Simulation summary

| Formula | Space group | Functional | Remark | Result |
|---|---|---|---|---|
| VMo5Si2 | P-4m2 | MACE-MPA-0 (machine-learned potential) | - | frequency of the lowest Γ-point optical mode (negative values denote imaginary frequencies) 134.4 1/cm |
| Rb2K2MgBi2 | R-3m | GAM | - | formation energy from the elements -0.12 eV per atom |
| Co2CuAl4 | I4/mmm | r²SCAN | doubtful | C12 69.54 GPa |
| ordered Hf0.5Zr0.5Zn2 | Immm | r²SCAN | - | calculated energy band gap 0.00 eV |